r2SCAN on r2SCAN+rVV10 geometries gives the adsorbed product of the step Ni(CO)4 → Ni(CO)3* + CO* on bare W(110) surface (surface coverage 0.88 nm⁻²) (remark: the product may have lower forms) an adsorbate-modified work function of 5.30 eV.
r2SCAN on r2SCAN+rVV10 geometries predicts that intact adsorbed AlHMe2 on Ru(0001)-(1×1)-H with H in all fcc hollows (surface coverage 0.99 nm⁻²) (remark: a bond of the surface opens) has an adsorbate-modified work function of 4.97 eV.
r2SCAN on r2SCAN+rVV10 geometries gives the adsorbed product of the step WF5* → WF4* + F* (earlier: WF6 dissociates at its bond to F) on bare Co(0001) (coverage 1.19 per nm²) (remark: the product may have lower forms) an adsorbate-modified work function of 5.42 eV.